When ilmenite-type MnNiO3 in No. 148 is calculated with r²SCAN+U, the net spin moment is 0.20 μB/atom. Experimentally, it has a saturation moment per atom of 0.152 μB (0 K).
We ran r2SCAN on monoclinic Ga6ZnOs4Si in No. 3 and found that its density is 12.69 g/cm^3, its decomposition energy (negative if stable) is 78 meV per atom and its atomization energy per atom is 4.83 eV/atom.
When a neutral indium monovacancy in hexagonal InY4N3 in No. 194 is calculated with r2SCAN, the total magnetic moment change ΔM upon vacancy formation is 0.00 Bohr magnetons.
When cubic RuGe in No. 221 is calculated with r2SCAN, the G-modulus is 75 GPa and the elastic modulus is 204 GPa.
When monoclinic AlMgLuSiO6 in No. 7 is calculated with G0W0 from r²SCAN (with r²SCAN's spin-orbit coupling added), the theoretical min. direct gap (G0W0, incl. SOC) is 8.98 eV and the theoretical difference between the direct and fundamental band gaps (G0W0+SOC) is 0.09 eV.
We ran r2SCAN on CrB-type PtHf and found that its net spin moment is 0.00 μB/atom.
We ran r2SCAN on hexagonal Bi3NiLa5(10-10) surface in No. 189 and found that its specific surface energy is 0.68 J m⁻².
We ran r2SCAN on interstitial hydrogen in cubic Zn4VZr in No. 216 and found that its binding energy for single-H insertion is -0.19 eV, its ΔV on adding one H atom is 2.4 Å³, its change in the cell's net magnetic moment due to a single hydrogen interstitial is -1.05 Bohr magnetons and its decrease in total magnetic moment on adding one H atom is 1.05 Bohr magnetons.
We ran r²SCAN+rVV10 on GaAlS3 in Pnma and found that its theoretical Eg^dir is 3.20 eV.
When La3Ga3Mo2O12 in P1 is calculated with r2SCAN, the ΔEf is -2.58 eV/atom.
We ran HSE06 on Ac2AlVO6 in Fm-3m and found that its theoretical band gap is 2.68 eV.
We ran SCAN on Sr2Pa2O7 in Fd-3m and found that its mean atomic volume is 16.4 Å^3/atom.